AgPdPt2O6 [Cmmm] / r2SCAN / Re ε_r at 633 nm wavelength 13 / imaginary dielectric function ε_2(633 nm) 9.3
ZrPt6Zn [P4/mmm] / r2SCAN / Re ε_r at 633 nm wavelength 9.2 / imaginary dielectric function ε_2(633 nm) 31
Y4Pd6Pt7 [Im-3m] / r2SCAN / Re ε_r at 633 nm wavelength 0.78 / imaginary dielectric function ε_2(633 nm) 29
Ti3RhAl2N [Fd-3m] / r2SCAN / Re ε_r at 633 nm wavelength -3.4 / imaginary dielectric function ε_2(633 nm) 17